{"compound": "Cu", "space_group": "Fm-3m, #225", "system": "In-Pt pair (In on Cu's site and Pt on Cu's site), supercell of 108 sites, pair distance 3.56 Å, ideal sites 3.57 Å apart, 4 shared host neighbours", "method": "r2SCAN", "change in total relaxation volume on association of the two defects [Å3]": 0.2, "max. displacement of a matrix atom [Å]": 0.11, "QTAIM atomic charge q(In) [e]": 0.44, "shortest indium-copper distance [Å]": 2.62, "displacement of In from the ideal lattice site [Å]": 0.01, "QTAIM atomic charge q(Pt) [e]": -0.75}
{"compound": "Al", "space_group": "Fm-3m, #225", "system": "Si-H pair (Si on Al's site and interstitial H), pair at 1.91 Å in a cell of 108 lattice sites, no bridging host atoms, 3 Al in the first shell of H", "method": "r2SCAN", "change in total relaxation volume on association of the two defects [Å3]": 0.7, "max. displacement of a matrix atom [Å]": 0.10, "QTAIM atomic charge q(Si) [e]": -1.66, "shortest silicon-aluminum distance [Å]": 2.64, "displacement of Si from the ideal lattice site [Å]": 0.28, "QTAIM atomic charge q(H) [e]": -1.02}
{"compound": "Ir", "space_group": "Fm-3m, #225", "system": "Al-Al pair (Al on Ir's site), supercell of 108 sites, pair distance 4.72 Å, ideal sites 4.72 Å apart, 2 shared host neighbours", "method": "r2SCAN", "change in total relaxation volume on association of the two defects [Å3]": 0.0, "max. displacement of a matrix atom [Å]": 0.02, "QTAIM atomic charge q(Al) [e]": 2.23, "shortest aluminum-iridium distance [Å]": 2.71, "displacement of Al from the ideal lattice site [Å]": 0.00}